Computed values

DFT-HSE06 gives the B_Al–Hᵢ complex in wurtzite aluminium nitride (No. 186) (charge 0, spin 1/2, about Cs symmetry, nucleus: Al with 4 N at 1.87 to 1.93 Å, 3.1 Å from the atom with the most spin, mean of 2 alike) (remark: this charge is never the stable one; the isotropic part lacks core polarization) a smallest-magnitude principal value of the ²⁷Al hyperfine tensor of 12.2 MHz, a principal ²⁷Al hyperfine coupling of second-largest magnitude of 12.8 MHz and a largest-magnitude principal value of the ²⁷Al hyperfine tensor of 15.9 MHz.
DFT-HSE06 predicts that the C_O–C_O complex in alpha-aluminum(III) oxide (No. 167) (charge 0, spin 1, about C1 symmetry, nucleus: Al with 5 O at 1.86 to 2.06 Å, 3.28 Å from the atom with the most spin) (remark: the isotropic part lacks core polarization) has a smallest-magnitude principal value of the ²⁷Al hyperfine tensor of 26.3 MHz, a principal ²⁷Al hyperfine coupling of second-largest magnitude of 26.4 MHz and a largest-magnitude principal value of the ²⁷Al hyperfine tensor of 38.6 MHz.